Within r2SCAN, MgZrCu (P4/nmm) is found to have a density of states within about 0.2 eV of the Fermi energy of 0.385 states/eV per atom, a Voigt–Reuss–Hill shear modulus of 46.79 GPa, an aggregate Young's modulus Y (VRH) of 115.7 GPa, an elastic constant C11 of 124.0 GPa, an elastic constant C12 of 50.23 GPa and an elastic constant C13 of 50.87 GPa.
Within r2SCAN, CoNi₂PtSi₄ (Pm, No. 6) is found to have a density of states within about 0.2 eV of the Fermi energy of 0.258 states/eV per atom.